Compound & Theory & Remark & Result \\
\hline
Al (110) grown on Li$_2$S (111) & r2SCAN+rVV10 & this method failed a lab check: work of separation & work of separation 0.371 J/m² \\
BaF$_2$ (111)/LiCl (100) heterostructure & r2SCAN+rVV10 with HSE06 band edges & - & valence offset (film less substrate) -2.48 eV; conduction offset (film less substrate) -1.54 eV \\